r2SCAN run on InGaZnO4 in the amorphous phase, O atom (bonded to 3 Ga; 2.80 Å from the defect) at an O vacancy (charge 0; the missing O was bonded to 2 In, 1 Ga and 1 Zn; nearest metals Ga at 1.4 Å, In at 2.0 Å, Zn at 2.5 Å, In at 2.7 Å and Zn at 3.2 Å) (remark: not checked against measurements; a learned potential made the glass; with the core hole its sign may differ) finished: initial-state chemical shift of the O 1s binding energy from its mean in the defect-free film = -0.17 eV, O 1s binding energy shift in the initial-state approximation, relative to the same atom without the defect = -0.21 eV